First-principles data

orthorhombic W8NiIr11Co12 (Cmm2) / r²SCAN+rVV10 / mean density of states in a window of roughly ±0.4 eV centred on EF 0.543 states/eV per atom / degree of spin polarisation around EF 8.44 % / largest local magnetic moment (spin contribution) 1.481 Bohr magnetons
Y8GeAs3Te4 (R-3m) / r²SCAN / mean density of states in a window of roughly ±0.4 eV centred on EF 0.326 states/eV per atom
HfNb2V3N6 (P3m1) / vdW-DF-C09 / mean density of states in a window of roughly ±0.4 eV centred on EF 0.379 states/eV per atom
monoclinic CaCuAu3Al8 (C2/m) / LDA / mean density of states in a window of roughly ±0.4 eV centred on EF 0.264 states/eV per atom
tetragonal YTi2Rh2 (I4/mmm), neutral missing yttrium atom, 25-atom supercell / mBEEF / mean density of states in a window of roughly ±0.4 eV centred on EF 0.844 states/eV per atom
tetragonal TiPd6Bi (P4/mmm) / r²SCAN+D3(BJ)-ATM / mean density of states in a window of roughly ±0.4 eV centred on EF 0.492 states/eV per atom
Sc4MoAl3 (I4/mmm), neutral Sc vacancy, 32-atom cell / r²SCAN / mean density of states in a window of roughly ±0.4 eV centred on EF 0.667 states/eV per atom
NbIr (Pmma), Mg substituting for Nb (site 2 of 2), 1 in 12 / LDA / mean density of states in a window of roughly ±0.4 eV centred on EF 0.744 states/eV per atom